DFT results

Formula; Symmetry; Functional; Volume [Å³/atom]
Cs8Sm7Ge8SbSe32; P1; HSEsol; 30.9
Mg3BiSb; P3m1; r²SCAN; 26.9
InNbO3; P1; HSE; 15.1
CaMnFeGe2; P4/nmm; r²SCAN; 18.0